DFT results

- A-type La2O3, hydrogen interstitial defect adjacent to an oxygen self-interstitial, charge -1, at a 6-fold site of O, C2h symmetry, local vibrational mode: the 5th highest of 5, mostly of atoms other than the defect's H and O: r²SCAN (remark: the structure may be metastable in r2SCAN; may lie within the host's longitudinal optical band) squared amplitude of the normalized mass-weighted eigenvector on one O atom at a distance of 2.54 Å from the defect O 0.24, squared amplitude of the normalized mass-weighted eigenvector on an O atom close to the defect 0.24, modal KE fraction (O neighbour, 1.17 Å from defect H) 0.04, proportion of the vibrational mode's kinetic energy localised on the oxygen of the defect 0.04
- c-In2O3, silicon substituting for indium adjacent to an oxygen self-interstitial, charge +2, C1 symmetry, local vibrational mode: the highest of 5, mainly a stretch of O-O: r²SCAN proportion of the vibrational mode's kinetic energy localised on the oxygen of the defect 0.52, squared amplitude of the normalized mass-weighted eigenvector on one O atom at a distance of 1.37 Å from the defect O 0.45, angular deviation from ⟨111⟩ of the motion of the oxygen atom in the defect 17 °